Relaxed structures from a DFT study of these cases:
- an N vacancy with added H near the interface of pseudomorphic Al0.25Ga0.75N on GaN(0001)
- an N vacancy near the interface of pseudomorphic Al0.25Ga0.75N on GaN(0001)

They can include metastable forms and reference structures, such as a clean host or a free molecule. Learned potentials proposed many of the starting structures, and made any amorphous part.

A periodic cell (Al20Ga140HN159, charge +1, net moment 1 μB), relaxed in r2SCAN:
320
Lattice="12.7344 0 0 0 11.0283 0 0 0 25.7721" pbc="T T T"
N 7.96 10.141 0.638
N 3.182 1.847 0.665
N 12.733 1.848 0.709
N 6.351 1.862 0.745
N 9.561 1.858 0.692
N 1.589 4.602 0.71
N 4.773 4.608 0.713
N 7.955 4.606 0.714
N 11.144 4.607 0.712
N 0 7.362 0.662
N 3.181 7.365 0.707
N 6.366 7.363 0.659
N 9.549 7.365 0.705
N 1.592 10.117 0.71
N 4.771 10.119 0.707
N 11.141 10.119 0.706
Ga 1.596 0.929 1.343
Ga 7.961 0.937 1.335
Ga 3.179 3.68 1.345
Ga 1.585 6.445 1.34
Ga 4.775 6.452 1.344
Ga 7.952 6.452 1.343
Ga 11.15 6.451 1.344
Ga 0.001 9.191 1.341
Ga 6.366 9.199 1.323
Ga 9.549 9.206 1.334
Ga 4.753 0.923 1.358
Ga 11.15 0.923 1.356
Ga 0.001 3.686 1.356
Ga 6.362 3.71 1.378
Ga 9.551 3.703 1.364
Ga 3.18 9.197 1.352
N 1.592 0.928 3.293
N 4.77 0.927 3.3
N 7.959 0.927 3.28
N 11.14 0.927 3.298
N 3.182 3.681 3.295
N 6.366 3.688 3.313
N 9.549 3.685 3.303
N 12.732 3.683 3.301
N 1.588 6.441 3.291
N 4.776 6.444 3.293
N 7.955 6.443 3.291
N 11.142 6.444 3.292
N 3.183 9.198 3.298
N 6.371 9.2 3.275
N 9.544 9.202 3.282
N 12.732 9.196 3.291
Ga 0.001 1.845 3.94
Ga 3.179 1.846 3.944
Ga 6.365 1.844 3.937
Ga 9.549 1.845 3.939
Ga 1.591 4.604 3.937
Ga 4.769 4.607 3.942
Ga 7.958 4.609 3.946
Ga 11.144 4.606 3.941
Ga 0 7.36 3.939
Ga 3.181 7.359 3.936
Ga 6.366 7.364 3.935
Ga 9.549 7.363 3.931
Ga 1.589 10.117 3.936
Ga 4.776 10.114 3.934
Ga 7.957 10.118 3.933
Ga 11.14 10.114 3.934
N 3.182 1.843 5.891
N 6.367 1.842 5.885
N 9.548 1.842 5.887
N 12.733 1.842 5.889
N 1.591 4.599 5.887
N 4.773 4.601 5.89
N 7.958 4.602 5.892
N 11.141 4.601 5.889
N -0.001 7.357 5.888
N 3.182 7.356 5.886
N 6.366 7.359 5.884
N 9.549 7.359 5.882
N 1.59 10.114 5.886
N 4.776 10.112 5.884
N 7.957 10.115 5.882
N 11.14 10.113 5.883
Ga 1.59 0.922 6.529
Ga 4.775 0.922 6.527
Ga 7.957 0.923 6.529
Ga 11.141 0.922 6.527
Ga -0.001 3.681 6.53
Ga 3.181 3.681 6.53
Ga 6.365 3.68 6.529
Ga 9.55 3.681 6.529
Ga 1.591 6.437 6.528
Ga 4.774 6.439 6.527
Ga 7.958 6.44 6.528
Ga 11.14 6.439 6.527
Ga 3.182 9.194 6.527
Ga 6.366 9.195 6.528
Ga 9.549 9.195 6.527
Ga 12.733 9.194 6.527
N 1.59 0.919 8.48
N 4.775 0.919 8.478
N 7.957 0.919 8.479
N 11.141 0.919 8.478
N 3.182 3.677 8.48
N 6.366 3.676 8.482
N 9.55 3.676 8.479
N 12.733 3.677 8.482
N 1.591 6.434 8.479
N 4.774 6.434 8.479
N 7.958 6.435 8.479
N 11.14 6.434 8.478
N 3.183 9.191 8.48
N 6.366 9.191 8.478
N 9.549 9.191 8.48
N 12.733 9.191 8.478
Ga 3.183 1.838 9.116
Ga 6.366 1.837 9.118
Ga 9.55 1.838 9.116
Ga 12.733 1.837 9.118
Ga 1.592 4.596 9.119
Ga 4.773 4.596 9.118
Ga 7.959 4.596 9.117
Ga 11.14 4.596 9.118
Ga 3.182 7.351 9.117
Ga 6.366 7.353 9.116
Ga 9.55 7.352 9.118
Ga 12.733 7.353 9.115
Ga 1.589 10.11 9.117
Ga 4.775 10.11 9.118
Ga 7.957 10.11 9.119
Ga 11.142 10.11 9.118
N -0.001 1.832 11.073
N 3.183 1.835 11.068
N 6.366 1.832 11.073
N 9.55 1.835 11.068
N 1.593 4.593 11.073
N 4.772 4.593 11.073
N 7.96 4.593 11.072
N 11.139 4.593 11.073
N -0.001 7.349 11.066
N 3.183 7.346 11.072
N 6.366 7.349 11.068
N 9.55 7.346 11.073
N 1.589 10.107 11.072
N 4.777 10.107 11.072
N 7.956 10.107 11.073
N 11.144 10.107 11.072
Ga 1.592 0.916 11.71
Ga 4.773 0.917 11.71
Ga 7.96 0.916 11.711
Ga 11.14 0.917 11.71
Ga -0.001 3.672 11.7
Ga 3.182 3.67 11.711
Ga 6.366 3.672 11.699
Ga 9.55 3.671 11.71
Ga 1.589 6.43 11.71
Ga 4.775 6.43 11.709
Ga 7.956 6.43 11.709
Ga 11.144 6.43 11.709
Ga -0.001 9.185 11.709
Ga 3.182 9.187 11.698
Ga 6.366 9.185 11.71
Ga 9.55 9.187 11.699
N -0.001 3.669 13.648
N 6.366 3.668 13.648
N 3.182 9.183 13.646
N 9.55 9.183 13.648
N 1.622 0.93 13.671
N 4.744 0.931 13.671
N 7.989 0.93 13.673
N 11.111 0.931 13.671
N 3.182 3.633 13.671
N 9.55 3.632 13.672
N 1.56 6.444 13.67
N 4.804 6.443 13.67
N 7.927 6.442 13.67
N 11.174 6.443 13.67
N -0.001 9.147 13.67
N 6.366 9.147 13.671
Ga -0.001 1.831 14.284
Al 3.182 1.831 14.272
Ga 6.366 1.831 14.284
Al 9.55 1.83 14.273
Ga 1.591 4.588 14.284
Ga 4.774 4.587 14.284
Ga 7.958 4.586 14.284
Ga 11.142 4.587 14.284
Al 0 7.345 14.27
Ga 3.182 7.345 14.282
Al 6.366 7.342 14.268
Ga 9.55 7.343 14.279
Ga 1.591 10.102 14.283
Ga 4.772 10.103 14.281
Ga 7.958 10.101 14.282
Ga 11.143 10.103 14.281
N 3.183 1.827 16.17
N 9.55 1.827 16.171
N -0.001 1.863 16.245
N 6.367 1.862 16.247
N 1.56 4.567 16.243
N 4.806 4.564 16.244
N 7.927 4.564 16.245
N 11.172 4.564 16.244
N 0 7.342 16.166
N 6.365 7.337 16.163
N 3.183 7.378 16.241
N 9.551 7.373 16.238
N 1.622 10.083 16.242
N 4.741 10.083 16.241
N 7.989 10.079 16.245
N 11.113 10.083 16.241
Ga 1.597 0.912 16.844
Ga 4.768 0.912 16.842
Ga 7.965 0.911 16.839
Ga 11.137 0.912 16.843
Al 0 3.665 16.839
Ga 3.181 3.658 16.843
Al 6.366 3.664 16.84
Ga 9.55 3.658 16.844
Ga 1.585 6.426 16.841
Ga 4.778 6.424 16.838
Ga 7.953 6.424 16.836
Ga 11.15 6.424 16.838
Ga 0.001 9.173 16.839
Al 3.181 9.18 16.836
Ga 6.36 9.168 16.828
Al 9.556 9.175 16.826
N 0.001 3.662 18.735
N 6.367 3.659 18.741
N 3.182 9.179 18.732
N 9.562 9.168 18.719
N 1.625 0.928 18.807
N 4.744 0.928 18.809
N 7.991 0.916 18.812
N 11.107 0.927 18.81
N 3.181 3.624 18.804
N 9.55 3.62 18.811
N 1.559 6.441 18.801
N 4.803 6.435 18.799
N 7.925 6.436 18.797
N 11.179 6.436 18.799
N 0.001 9.141 18.801
N 6.355 9.129 18.788
Ga 7.963 10.062 19.349
Ga 0.001 1.833 19.405
Al 3.183 1.827 19.406
Ga 6.367 1.83 19.398
Al 9.549 1.822 19.402
Ga 1.586 4.582 19.402
Ga 4.776 4.579 19.401
Ga 7.953 4.58 19.401
Ga 11.151 4.578 19.4
Al 0.001 7.341 19.399
Ga 3.182 7.347 19.4
Al 6.363 7.33 19.392
Ga 9.554 7.337 19.392
Ga 1.596 10.095 19.401
Ga 4.766 10.093 19.396
Ga 11.14 10.093 19.396
N 3.19 1.827 21.302
N 9.53 1.813 21.324
N 0.001 7.344 21.292
N 6.361 7.324 21.283
N 7.991 10.004 21.311
N 6.389 1.85 21.397
N 12.729 1.864 21.371
N 1.558 4.567 21.365
N 4.808 4.558 21.362
N 7.926 4.564 21.366
N 11.175 4.558 21.363
N 3.183 7.383 21.362
N 9.557 7.362 21.353
N 1.624 10.083 21.363
N 4.742 10.083 21.362
N 11.11 10.082 21.361
Ga 7.962 0.815 21.857
Ga 6.347 9.146 21.941
Al 9.568 9.155 21.943
Ga 1.598 0.913 21.963
Ga 4.772 0.91 21.971
Ga 11.136 0.908 21.969
Al 0.001 3.667 21.968
Ga 3.181 3.661 21.967
Al 6.369 3.674 21.967
Ga 9.547 3.668 21.963
Ga 1.586 6.43 21.965
Ga 4.774 6.421 21.959
Ga 7.953 6.427 21.959
Ga 11.156 6.422 21.959
Ga 0.003 9.175 21.963
Al 3.18 9.184 21.965
N 9.579 9.161 23.838
N 1.628 0.942 23.924
N 4.776 0.955 23.936
N 11.072 0.952 23.933
N 3.181 3.638 23.927
N 0.001 3.677 23.863
N 6.348 3.734 23.86
N 9.564 3.688 23.922
N 1.556 6.46 23.923
N 4.795 6.463 23.918
N 7.923 6.461 23.919
N 11.19 6.463 23.918
N 6.339 9.121 23.9
N 3.185 9.206 23.86
N 12.733 9.164 23.923
H 7.933 1.584 24.282
Al 3.177 1.846 24.544
Ga 0.011 1.85 24.535
Ga 1.588 4.601 24.532
Ga 4.747 4.627 24.537
Ga 7.954 4.617 24.539
Ga 11.174 4.625 24.535
Al 6.356 7.334 24.537
Ga 9.56 7.335 24.53
Al 0.005 7.366 24.537
Ga 3.177 7.371 24.529
Ga 7.962 10.006 24.455
Ga 1.595 10.112 24.533
Ga 4.773 10.11 24.534
Ga 11.138 10.11 24.533
Ga 6.273 1.98 24.611
Al 9.652 1.97 24.616

A periodic cell (Al20Ga140HN159), relaxed in r2SCAN:
320
Lattice="12.7344 0 0 0 11.0283 0 0 0 25.7721" pbc="T T T"
N 7.96 10.174 0.588
N 0.001 1.854 0.713
N 3.176 1.853 0.669
N 9.58 1.862 0.712
N 1.587 4.608 0.712
N 4.768 4.62 0.716
N 7.953 4.607 0.713
N 11.145 4.616 0.713
N 0 7.367 0.661
N 3.179 7.371 0.706
N 6.368 7.372 0.655
N 9.546 7.373 0.701
N 1.592 10.122 0.712
N 4.769 10.125 0.703
N 11.143 10.123 0.701
N 6.323 1.871 0.778
Ga 1.594 0.934 1.34
Ga 7.957 0.948 1.318
Ga 3.179 3.687 1.342
Ga 1.585 6.451 1.334
Ga 4.778 6.465 1.336
Ga 7.952 6.456 1.329
Ga 11.145 6.461 1.334
Ga 3.183 9.203 1.345
Ga 6.387 9.222 1.284
Ga 9.527 9.227 1.296
Ga 12.731 9.196 1.332
Ga 4.744 0.925 1.361
Ga 11.154 0.925 1.353
Ga 6.357 3.717 1.378
Ga 9.552 3.705 1.358
Ga 12.732 3.692 1.352
N 1.591 0.932 3.294
N 4.763 0.929 3.308
N 7.957 0.935 3.278
N 11.143 0.93 3.302
N 3.182 3.686 3.297
N 6.364 3.698 3.318
N 9.548 3.692 3.304
N 12.731 3.688 3.302
N 1.588 6.446 3.29
N 7.955 6.448 3.285
N 11.142 6.45 3.289
N 4.775 6.452 3.291
N 3.182 9.202 3.297
N 6.373 9.208 3.257
N 9.54 9.21 3.264
N 12.732 9.2 3.288
Ga -0.001 1.849 3.936
Ga 6.364 1.849 3.926
Ga 9.548 1.849 3.929
Ga 3.177 1.85 3.942
Ga 1.59 4.608 3.932
Ga 4.768 4.615 3.937
Ga 7.958 4.616 3.94
Ga 11.142 4.613 3.934
Ga 3.18 7.364 3.929
Ga 6.368 7.374 3.919
Ga 9.546 7.373 3.914
Ga 12.733 7.364 3.931
Ga 1.589 10.121 3.929
Ga 4.779 10.115 3.924
Ga 7.956 10.126 3.918
Ga 11.136 10.116 3.921
N 3.18 1.846 5.893
N 6.366 1.845 5.882
N 9.548 1.846 5.883
N 12.733 1.845 5.889
N 1.59 4.603 5.886
N 4.771 4.605 5.889
N 7.958 4.606 5.89
N 11.141 4.604 5.887
N 3.181 7.359 5.883
N 6.366 7.363 5.876
N 9.549 7.363 5.874
N 12.733 7.359 5.885
N 1.589 10.117 5.884
N 4.776 10.114 5.88
N 7.957 10.118 5.875
N 11.139 10.114 5.878
Ga 1.589 0.924 6.525
Ga 4.775 0.924 6.519
Ga 7.957 0.925 6.519
Ga 11.139 0.924 6.519
Ga 3.181 3.684 6.526
Ga 6.365 3.683 6.522
Ga 9.55 3.683 6.522
Ga 12.732 3.684 6.525
Ga 1.59 6.44 6.522
Ga 4.775 6.444 6.52
Ga 7.958 6.445 6.518
Ga 11.138 6.443 6.519
Ga 3.182 9.197 6.52
Ga 6.367 9.198 6.519
Ga 9.547 9.198 6.518
Ga 12.731 9.197 6.519
N 1.59 0.92 8.478
N 4.774 0.92 8.474
N 7.957 0.92 8.473
N 11.141 0.92 8.473
N 3.182 3.678 8.479
N 6.365 3.677 8.477
N 9.55 3.677 8.475
N 12.733 3.678 8.48
N 1.59 6.434 8.476
N 4.774 6.436 8.474
N 7.958 6.436 8.473
N 11.14 6.435 8.473
N 3.182 9.192 8.476
N 6.366 9.192 8.473
N 9.549 9.192 8.475
N 12.732 9.192 8.474
Ga 3.183 1.838 9.112
Ga 6.366 1.837 9.113
Ga 9.549 1.838 9.11
Ga 12.732 1.837 9.114
Ga 1.591 4.597 9.116
Ga 4.773 4.597 9.114
Ga 7.959 4.597 9.111
Ga 11.14 4.597 9.113
Ga 3.182 7.352 9.113
Ga 6.366 7.354 9.111
Ga 9.549 7.352 9.113
Ga 12.732 7.353 9.11
Ga 1.589 10.11 9.114
Ga 4.775 10.111 9.113
Ga 7.957 10.111 9.113
Ga 11.142 10.111 9.112
N -0.001 1.831 11.069
N 3.183 1.833 11.064
N 6.366 1.83 11.068
N 9.55 1.833 11.063
N 1.593 4.591 11.071
N 4.772 4.591 11.069
N 7.96 4.591 11.067
N 11.139 4.591 11.069
N -0.001 7.347 11.063
N 3.183 7.345 11.068
N 6.366 7.347 11.063
N 9.55 7.344 11.068
N 1.588 10.106 11.069
N 4.777 10.106 11.068
N 7.956 10.106 11.068
N 11.144 10.106 11.068
Ga 1.592 0.915 11.709
Ga 4.773 0.915 11.708
Ga 7.959 0.915 11.708
Ga 11.14 0.915 11.708
Ga 3.183 3.668 11.71
Ga 6.366 3.671 11.697
Ga 9.549 3.669 11.708
Ga 12.733 3.67 11.699
Ga 1.589 6.429 11.708
Ga 4.775 6.428 11.708
Ga 7.956 6.427 11.707
Ga 11.143 6.428 11.708
Ga -0.001 9.183 11.708
Ga 3.182 9.185 11.697
Ga 6.366 9.183 11.707
Ga 9.55 9.185 11.696
N -0.001 3.664 13.646
N 6.367 3.664 13.644
N 3.182 9.18 13.643
N 9.551 9.179 13.643
N 1.622 0.927 13.669
N 4.744 0.927 13.667
N 7.989 0.926 13.667
N 11.111 0.927 13.666
N 3.183 3.629 13.67
N 9.55 3.628 13.667
N 1.56 6.44 13.667
N 4.804 6.438 13.666
N 7.927 6.437 13.666
N 11.174 6.438 13.666
N 0 9.143 13.666
N 6.365 9.143 13.666
Ga -0.001 1.826 14.288
Al 3.184 1.826 14.275
Ga 6.367 1.827 14.286
Al 9.55 1.826 14.273
Ga 1.591 4.583 14.286
Ga 4.776 4.582 14.287
Ga 7.958 4.58 14.288
Ga 11.141 4.581 14.287
Al 0 7.341 14.271
Ga 3.183 7.341 14.283
Al 6.366 7.338 14.268
Ga 9.55 7.339 14.28
Ga 1.591 10.098 14.285
Ga 4.773 10.1 14.283
Ga 7.959 10.097 14.282
Ga 11.143 10.099 14.283
N 3.185 1.821 16.17
N 9.55 1.82 16.166
N 6.368 1.856 16.241
N 12.733 1.856 16.245
N 1.56 4.561 16.242
N 4.808 4.556 16.244
N 7.928 4.554 16.245
N 11.171 4.556 16.244
N 0 7.336 16.164
N 6.366 7.33 16.159
N 3.184 7.373 16.239
N 9.552 7.366 16.233
N 1.623 10.077 16.241
N 4.742 10.079 16.238
N 7.99 10.072 16.237
N 11.114 10.079 16.237
Ga 1.598 0.907 16.85
Ga 7.965 0.904 16.846
Al 0 3.658 16.844
Ga 3.183 3.651 16.848
Ga 1.586 6.421 16.845
Ga 4.78 6.418 16.842
Ga 7.953 6.416 16.839
Ga 11.15 6.417 16.842
Ga 0 9.168 16.843
Al 3.183 9.175 16.84
Ga 6.362 9.162 16.833
Al 9.555 9.169 16.828
Ga 4.773 0.908 16.854
Ga 11.132 0.908 16.853
Ga 9.55 3.645 16.856
Al 6.368 3.652 16.851
N 6.369 3.641 18.747
N 0.002 3.654 18.735
N 3.183 9.173 18.731
N 9.565 9.159 18.712
N 1.626 0.922 18.808
N 4.752 0.923 18.814
N 7.992 0.904 18.799
N 11.102 0.922 18.814
N 3.182 3.616 18.805
N 9.548 3.603 18.818
N 1.56 6.434 18.801
N 4.804 6.426 18.796
N 7.926 6.426 18.794
N 11.18 6.426 18.797
N 0.002 9.134 18.799
N 6.354 9.121 18.782
Al 3.189 1.819 19.414
Ga 6.389 1.809 19.444
Al 9.531 1.8 19.439
Ga 12.731 1.825 19.414
Ga 1.586 4.574 19.408
Ga 4.781 4.567 19.406
Ga 7.953 4.568 19.411
Ga 11.148 4.567 19.407
Al 0 7.333 19.402
Ga 3.185 7.341 19.404
Al 6.364 7.324 19.393
Ga 9.554 7.331 19.394
Ga 1.598 10.088 19.406
Ga 4.771 10.088 19.403
Ga 7.965 10.061 19.369
Ga 11.137 10.086 19.402
N 3.193 1.82 21.307
N 9.51 1.786 21.345
N 0.002 7.338 21.292
N 6.36 7.309 21.279
N 9.561 7.344 21.348
N 7.996 9.975 21.287
N 6.412 1.828 21.42
N 12.729 1.857 21.376
N 4.807 4.55 21.361
N 11.176 4.548 21.362
N 1.559 4.562 21.367
N 7.926 4.553 21.368
N 3.184 7.379 21.363
N 1.625 10.078 21.364
N 4.743 10.079 21.362
N 11.113 10.075 21.36
Ga 6.358 9.138 21.939
Al 9.565 9.14 21.937
Ga 1.6 0.909 21.968
Ga 4.791 0.91 21.979
Ga 11.121 0.906 21.977
Ga 9.546 3.641 21.964
Al 0.001 3.661 21.971
Ga 3.184 3.655 21.971
Al 6.371 3.653 21.972
Ga 1.586 6.428 21.967
Ga 4.778 6.415 21.963
Ga 7.953 6.416 21.961
Ga 11.155 6.412 21.963
Ga 0.001 9.171 21.966
Al 3.186 9.183 21.967
Ga 7.971 0.736 22.106
N 9.578 9.157 23.828
N 1.628 0.946 23.927
N 4.778 0.965 23.947
N 11.073 0.96 23.942
N 3.178 3.643 23.931
N 0.004 3.68 23.866
N 9.579 3.698 23.919
N 6.327 3.757 23.858
N 1.558 6.464 23.925
N 4.796 6.477 23.92
N 7.924 6.458 23.918
N 11.191 6.468 23.92
N 6.349 9.127 23.893
N 0.001 9.168 23.924
N 3.185 9.213 23.861
Ga 7.967 10.191 24.309
Al 3.18 1.849 24.545
Ga 0.004 1.85 24.535
Ga 1.587 4.604 24.531
Ga 4.745 4.642 24.534
Ga 7.953 4.609 24.529
Ga 11.173 4.631 24.53
Al 0.003 7.37 24.534
Ga 3.179 7.38 24.525
Al 6.369 7.357 24.527
Ga 9.55 7.357 24.519
Ga 1.596 10.116 24.532
Ga 4.791 10.113 24.523
Ga 11.123 10.109 24.521
H 7.926 1.936 24.581
Ga 6.279 2 24.631
Al 9.619 1.967 24.618

A periodic cell (Al20Ga140HN159, charge +1, net moment 1 μB), relaxed in r2SCAN:
320
Lattice="12.7344 0 0 0 11.0283 0 0 0 25.7721" pbc="T T T"
N 9.524 1.825 0.611
N 3.17 1.828 0.667
N 12.72 1.837 0.703
N 1.584 4.587 0.707
N 4.77 4.581 0.71
N 7.948 4.587 0.709
N 11.136 4.589 0.703
N 3.174 7.343 0.709
N 6.354 7.34 0.668
N 9.54 7.349 0.708
N 12.725 7.348 0.663
N 1.581 10.102 0.708
N 4.758 10.097 0.715
N 11.127 10.103 0.707
N 6.342 1.833 0.752
N 7.943 10.085 0.753
Ga 1.581 0.913 1.343
Ga 7.948 0.91 1.341
Ga 11.129 0.912 1.334
Ga 3.173 3.661 1.344
Ga 9.54 3.67 1.335
Ga 1.576 6.429 1.34
Ga 4.766 6.423 1.344
Ga 7.945 6.431 1.345
Ga 11.14 6.433 1.341
Ga 12.725 9.178 1.34
Ga 4.737 0.9 1.367
Ga 6.358 3.682 1.368
Ga 12.728 3.673 1.351
Ga 3.164 9.177 1.355
Ga 6.333 9.161 1.367
Ga 9.553 9.176 1.367
N 1.582 0.914 3.292
N 4.76 0.91 3.307
N 7.955 0.915 3.287
N 11.127 0.917 3.281
N 3.175 3.667 3.294
N 6.36 3.671 3.308
N 9.543 3.664 3.281
N 12.726 3.671 3.296
N 1.58 6.428 3.291
N 4.768 6.426 3.294
N 7.949 6.427 3.293
N 11.135 6.428 3.29
N 3.172 9.182 3.301
N 6.353 9.178 3.307
N 9.544 9.183 3.306
N 12.723 9.183 3.291
Ga 3.17 1.833 3.946
Ga 6.359 1.83 3.938
Ga 9.542 1.832 3.941
Ga 12.724 1.833 3.933
Ga 1.584 4.591 3.935
Ga 4.764 4.589 3.941
Ga 7.955 4.589 3.938
Ga 11.135 4.589 3.932
Ga 3.174 7.343 3.937
Ga 6.358 7.34 3.946
Ga 9.543 7.343 3.94
Ga 12.726 7.347 3.938
Ga 1.581 10.103 3.937
Ga 4.761 10.099 3.948
Ga 7.949 10.103 3.937
Ga 11.136 10.106 3.937
N 3.176 1.834 5.892
N 6.362 1.832 5.887
N 9.544 1.833 5.887
N 12.727 1.833 5.883
N 1.586 4.591 5.886
N 4.769 4.59 5.89
N 7.955 4.59 5.886
N 11.135 4.59 5.883
N 3.178 7.347 5.888
N 6.362 7.345 5.893
N 9.545 7.347 5.888
N 12.728 7.348 5.887
N 1.585 10.105 5.887
N 4.768 10.103 5.894
N 7.952 10.105 5.886
N 11.137 10.107 5.886
Ga 1.583 0.914 6.528
Ga 4.769 0.914 6.53
Ga 7.953 0.914 6.529
Ga 11.137 0.915 6.528
Ga 3.176 3.672 6.53
Ga 6.362 3.671 6.528
Ga 9.546 3.672 6.529
Ga 12.728 3.672 6.526
Ga 1.585 6.428 6.527
Ga 4.768 6.428 6.531
Ga 7.954 6.427 6.53
Ga 11.137 6.428 6.527
Ga 3.175 9.184 6.531
Ga 6.362 9.185 6.53
Ga 9.545 9.186 6.527
Ga 12.728 9.186 6.527
N 1.587 0.916 8.479
N 4.772 0.916 8.48
N 7.956 0.916 8.479
N 11.139 0.916 8.479
N 3.18 3.673 8.48
N 6.364 3.673 8.481
N 9.548 3.673 8.479
N 12.731 3.673 8.479
N 1.588 6.43 8.478
N 4.771 6.43 8.481
N 7.956 6.429 8.48
N 11.139 6.429 8.478
N 3.179 9.187 8.483
N 6.364 9.187 8.48
N 9.547 9.188 8.48
N 12.73 9.188 8.478
Ga 3.18 1.835 9.116
Ga 6.364 1.834 9.119
Ga 9.548 1.835 9.116
Ga 12.731 1.834 9.118
Ga 1.59 4.593 9.117
Ga 4.771 4.593 9.118
Ga 7.957 4.592 9.119
Ga 11.139 4.593 9.117
Ga 3.18 7.348 9.119
Ga 6.364 7.349 9.117
Ga 9.548 7.348 9.117
Ga 12.731 7.349 9.115
Ga 1.587 10.107 9.118
Ga 4.773 10.107 9.119
Ga 7.955 10.107 9.119
Ga 11.14 10.107 9.117
N 0 1.834 11.072
N 3.184 1.836 11.067
N 6.367 1.834 11.073
N 9.55 1.837 11.068
N 1.594 4.595 11.071
N 4.773 4.595 11.073
N 7.961 4.595 11.073
N 11.14 4.595 11.072
N 3.183 7.348 11.073
N 9.55 7.348 11.071
N 0 7.351 11.066
N 6.367 7.351 11.068
N 1.589 10.109 11.072
N 4.777 10.109 11.073
N 7.956 10.109 11.073
N 11.144 10.109 11.072
Ga 1.594 0.918 11.709
Ga 4.774 0.918 11.71
Ga 7.96 0.919 11.71
Ga 11.141 0.919 11.709
Ga 0 3.675 11.697
Ga 3.184 3.673 11.709
Ga 6.367 3.675 11.699
Ga 9.551 3.673 11.71
Ga 1.59 6.433 11.709
Ga 4.777 6.433 11.71
Ga 7.957 6.433 11.709
Ga 11.144 6.434 11.708
Ga 0 9.187 11.708
Ga 3.183 9.189 11.699
Ga 6.367 9.187 11.711
Ga 9.55 9.189 11.698
N 0.004 3.677 13.644
N 6.369 3.676 13.647
N 3.186 9.19 13.647
N 9.552 9.19 13.646
N 1.627 0.937 13.669
N 4.748 0.936 13.671
N 7.993 0.937 13.672
N 11.115 0.937 13.67
N 3.187 3.64 13.67
N 9.553 3.641 13.671
N 1.563 6.451 13.67
N 4.809 6.451 13.671
N 7.93 6.452 13.67
N 11.176 6.453 13.668
N 0.003 9.154 13.668
N 6.369 9.155 13.672
Ga 0.005 1.84 14.278
Al 3.187 1.839 14.27
Ga 6.37 1.839 14.283
Al 9.555 1.839 14.27
Ga 1.596 4.596 14.282
Ga 4.778 4.595 14.283
Ga 7.96 4.597 14.28
Ga 11.148 4.598 14.279
Al 0.003 7.353 14.27
Ga 3.186 7.352 14.283
Al 6.369 7.352 14.272
Ga 9.553 7.353 14.282
Ga 1.595 10.109 14.282
Ga 4.777 10.109 14.283
Ga 7.962 10.109 14.283
Ga 11.145 10.107 14.279
N 3.191 1.84 16.167
N 9.558 1.841 16.168
N 0.01 1.877 16.236
N 6.373 1.875 16.245
N 1.568 4.579 16.24
N 4.812 4.578 16.243
N 7.93 4.581 16.239
N 11.182 4.583 16.237
N 0.006 7.354 16.166
N 3.189 7.388 16.243
N 6.371 7.354 16.17
N 9.554 7.39 16.242
N 1.628 10.092 16.241
N 4.749 10.092 16.244
N 7.994 10.093 16.245
N 11.116 10.09 16.238
Ga 1.606 0.923 16.837
Ga 4.774 0.923 16.839
Ga 7.972 0.925 16.835
Ga 11.151 0.921 16.826
Al 0.007 3.68 16.832
Ga 3.189 3.671 16.841
Al 6.372 3.679 16.836
Ga 9.558 3.681 16.826
Ga 1.591 6.438 16.84
Ga 4.785 6.437 16.843
Ga 7.958 6.44 16.842
Ga 11.154 6.442 16.839
Ga 0.006 9.185 16.839
Al 3.187 9.19 16.837
Ga 6.37 9.184 16.84
Al 9.556 9.191 16.836
N 0.009 3.682 18.727
N 6.375 3.677 18.735
N 3.188 9.19 18.733
N 9.555 9.195 18.735
N 1.638 0.939 18.798
N 4.753 0.939 18.805
N 8.007 0.945 18.808
N 11.133 0.936 18.784
N 3.193 3.64 18.803
N 9.562 3.658 18.784
N 1.564 6.455 18.801
N 4.814 6.451 18.805
N 7.932 6.456 18.805
N 11.18 6.463 18.801
N 0.005 9.156 18.801
N 6.373 9.154 18.807
Al 9.587 1.858 19.346
Al 3.192 1.841 19.399
Ga 6.372 1.848 19.385
Ga 0.017 1.85 19.391
Ga 1.596 4.596 19.4
Ga 4.788 4.592 19.406
Ga 7.961 4.596 19.398
Ga 11.162 4.604 19.392
Al 0.007 7.358 19.4
Ga 3.188 7.358 19.402
Al 6.371 7.352 19.402
Ga 9.555 7.363 19.405
Ga 1.603 10.108 19.399
Ga 4.771 10.105 19.401
Ga 7.969 10.106 19.386
Ga 11.145 10.109 19.397
N 9.62 1.879 21.228
N 3.199 1.837 21.291
N 0.006 7.36 21.292
N 6.371 7.354 21.295
N 0.022 1.885 21.354
N 6.39 1.863 21.377
N 1.571 4.579 21.362
N 4.825 4.564 21.373
N 7.931 4.574 21.366
N 11.192 4.596 21.355
N 3.189 7.385 21.364
N 9.546 7.406 21.373
N 1.626 10.091 21.362
N 4.74 10.086 21.364
N 7.99 10.115 21.38
N 11.106 10.096 21.364
Ga 8.039 0.966 21.795
Ga 11.169 0.928 21.938
Ga 9.573 3.696 21.94
Ga 1.611 0.922 21.958
Ga 4.771 0.911 21.96
Al 0.012 3.685 21.959
Ga 3.19 3.666 21.965
Al 6.381 3.664 21.977
Ga 1.587 6.438 21.964
Ga 4.784 6.429 21.964
Ga 7.953 6.439 21.967
Ga 11.153 6.455 21.96
Ga 0.001 9.187 21.964
Al 3.179 9.182 21.966
Ga 6.356 9.181 21.962
Al 9.546 9.206 21.976
H 8.426 1.211 23.493
N 1.619 0.929 23.918
N 4.689 0.908 23.917
N 11.138 0.938 23.902
N 3.179 3.622 23.925
N 6.387 3.6 23.878
N 0 3.682 23.856
N 9.571 3.674 23.904
N 4.8 6.416 23.924
N 7.912 6.439 23.927
N 1.545 6.45 23.923
N 11.165 6.482 23.92
N 6.312 9.102 23.919
N 3.161 9.171 23.861
N 9.492 9.239 23.877
N 12.712 9.154 23.922
Al 3.152 1.831 24.543
Ga 0.024 1.85 24.527
Al 9.702 1.93 24.52
Ga 1.589 4.595 24.529
Ga 4.774 4.563 24.535
Ga 7.954 4.579 24.536
Ga 11.167 4.63 24.527
Ga 3.174 7.338 24.53
Al 6.344 7.309 24.545
Ga 9.531 7.362 24.533
Al 12.729 7.36 24.538
Ga 1.579 10.098 24.529
Ga 4.735 10.08 24.539
Ga 11.123 10.11 24.534
Ga 6.251 1.79 24.607
Ga 7.856 10.024 24.607
